* Si: silicon with 3 O and 1 H added, in charge state +1, structure bd7bb4: PBEsol energy referenced to the starting point -0.49 eV